Simulation summary

| Formula | Symmetry | Case | Functional | Remark | Result |
|---|---|---|---|---|---|
| rutile SnO2 | P42/mnm | Nb on Sn's site next to Zn on Sn's site, charge +1, spin 1, about C1 symmetry, nucleus: O with 2 Sn at 2.20 to 2.21 Å and 1 Zn at 2.22 Å, 2.88 Å from the atom with the most spin | HSE06 | - | Fermi contact hyperfine coupling a_iso of ¹⁷O -25.3 MHz; anisotropic part b of the ¹⁷O hyperfine interaction (A∥ = a_iso + 2b) -66.7 MHz; electric quadrupole interaction constant eQV_zz/h of O-17 -13.7 MHz; quadrupole asymmetry parameter 0.05; Voronoi spin population of the atom 0.931 electrons; s-projected spin magnetization within the atom's PAW sphere 0.013 electrons |
| hydroxylated (101) face of α-cristobalite SiO₂ with 4.9 OH nm⁻² present as single silanols | - | band of the Si-O stretch of OH bonded to Si (mixed with the motion of the slab's own bonds; the higher in wavenumber of 2 such; one mode per cell) at the reacting site before the step Al-O-H* + HfCl4 → Al-O-HfCl3* + HCl (earlier: AlMe3 monomer binds at O-H and loses Me as CH4, then H2O replaces the grafted group's Me with OH, releasing CH4 (twice)), 1.6 nm² cell | PBEsol | such values missed their lab check in r2SCAN+rVV10 | wave number (harmonic) 972 cm-1 |
| Si-H bond breaking by aqueous OH⁻ etchant on silicon (Si(SiH₃)₂(OH)-H cluster model) | - | 3 further explicit waters, etchant at 1 mol/L, associative path | DLPNO-CCSD(T)/CBS//B3LYP-D4 plus ωB97M-V/SMD solvation | this method missed its lab check; the change with temperature is unreliable; rough, as its top isn't a saddle | log10 of the Eyring rate constant per bond (s⁻¹) at 80 °C and 1 M etchant 3.1 |
| A-type La₂O₃ | - | iron incorporated on the lanthanum sublattice (FeLa), charge +1, spin 3, about Cs symmetry, nucleus: O with 1 Fe at 1.90 Å and 3 La at 2.49 to 2.67 Å, 1.9 Å from the atom with the most spin, mean of 2 alike | r2SCAN on HSE06 geometries | in a test radical the isotropic part was over 25% off the all-electron value | Fermi contact hyperfine coupling a_iso of ¹⁷O -11.3 MHz; anisotropic part b of the ¹⁷O hyperfine interaction (A∥ = a_iso + 2b) 1.26 MHz |